Computed values

Calculations on the (11-20) surface of Ta3WC3 (R3m) (4.6 Å film) with GGA-PBEsol yield a calculated VBM–CBM gap of 0.00 eV.